- CH₃C(CH₂)(CH₃)NH₂ + O → CH₃C(CH)(CH₃)NH₂ + OH reaction with all species adsorbed on W(110): harmonic transition-state theory on rev-vdW-DF2 (remark: this method missed its lab check on barriers) log10 of the forward rate constant in s⁻¹ at 200 °C, per site at unit coverages 0.1, log10 of the forward rate constant in s⁻¹ at 300 °C, per site at unit coverages 2.4, log10 of the forward rate constant in s⁻¹ at 400 °C, per site at unit coverages 4.0, log10 k_b (s⁻¹ per site, unit coverages) at 300 °C 6.8
- AlHF(a) → AlF(a) + H(a) on the Pt(111) facet: harmonic transition-state theory on rev-vdW-DF2 (remark: this method missed its lab check on barriers; the saddle is mainly another motion than the bond's breaking) log10 k_fwd (s⁻¹) at 200 °C 12.0, log10 k_fwd (s⁻¹) at 300 °C 12.1, log10 k_fwd (s⁻¹) at 400 °C 12.2, log10 k_b (s⁻¹ per site, unit coverages) at 300 °C -0.1
- Langmuir–Hinshelwood step Rh(CH₂CHCH₂)₃* + O* → Rh(CH₂CHCH₂)₂(CH₂CHCH)* + OH* on the (211) surface of Rh precovered with 7.9 O per nm², supercell area of 1.78 nm²: harmonic transition-state theory on optB88-vdW//rev-vdW-DF2 (remark: the same calculation in rev-vdW-DF2 missed its lab check on clean surfaces' barriers; the layer rearranges into a higher form than its reference, and a lower one may exist; the barrier may be far too high, as the path may not begin at the reactant's lowest pose; may be too fast, as any rise to the separated fragments isn't counted) log10 of the forward rate constant in s⁻¹ at 200 °C, per site at unit coverages -2.4, log10 of the forward rate constant in s⁻¹ at 300 °C, per site at unit coverages 0.3, log10 of the forward rate constant in s⁻¹ at 400 °C, per site at unit coverages 2.2
- the reaction Al(CH3)3* → Al(CH3)2* + CH3* on Al-terminated γ-TiAl(110) precovered with 6.6 I per nm², 1.37 nm² cell: harmonic transition-state theory on r2SCAN+rVV10//rev-vdW-DF2 (remark: the same calculation in rev-vdW-DF2 missed its lab check on clean surfaces' barriers; the surface itself rearranges; the saddle has no imaginary mode on a rigid slab; the layer rearranges into a higher form than its reference, and a lower one may exist; may include a further rebuilding of the surface; getting through the layer probably has a higher barrier; the slab's lower magnetic state isn't used; may be too fast, as any rise to the separated fragments isn't counted) log10 k_fwd (s⁻¹) at 200 °C -6.7, log10 k_fwd (s⁻¹) at 300 °C -3.9, log10 k_fwd (s⁻¹) at 400 °C -2.0